* La2Sb (lanthanum antimonide) (#139), (100)-oriented surface, 9.3 Å slab: r2SCAN (remark: doubtful: it includes the strain energy of another functional's geometry) surface formation energy 0.84 J/m^2
* TiRuO4 (titanium ruthenium oxide) (#113), (100)-oriented surface, 7.0 Å slab: LDA (remark: doubtful: it includes the strain energy of another functional's geometry) surface formation energy 1.75 J/m^2
* Ga4PAs3 (Cm), (010) surface, 6.0 Å film: PBEsol surface formation energy 0.76 J/m^2
* B1 ZnO, (001)-oriented surface, 8.5 Å slab: MACE-MPA-0 (machine-learned potential) surface formation energy 0.68 J/m^2